Calculated properties

Crystal	Case	Theory	Remark	Result
pristine NiSi(010) in the Pnma setting with b as the smallest lattice parameter	surface Ni atom (bonded to 4 Si, and to C and Al of the adsorbate; 0.3 Å above the adsorbate-free surface's top heavy atom) beside intact adsorbed AlMe2Cl, surface coverage 0.89 nm⁻²	PBEsol ΔSCF on r2SCAN+rVV10 geometries	its lab check passed, but had no case like this; the thin slab distorts; the surface is metastable, as it has a lower form; its calibration, in a metal, may not carry over; at best metastable, as a reacted form is lower	core-level Ni 2p3/2 binding energy (from the Fermi level, calibrated to one measured line) 853.08 eV
clean NiAl(110)	surface Ni atom (bonded to 6 Al and 4 Ni, and to Ti of the adsorbate; 0.2 Å below the adsorbate-free surface's top heavy atom) beside intact adsorbed TiCl4, surface coverage 1.08 nm⁻²	PBEsol ΔSCF on r2SCAN+rVV10 geometries	its lab check passed, but had no case like this	core-level Ni 2p3/2 binding energy (from the Fermi level, calibrated to one measured line) 853.41 eV; core-level Ni 2p3/2 binding-energy shift (relative to the substrate's own line) 0.53 eV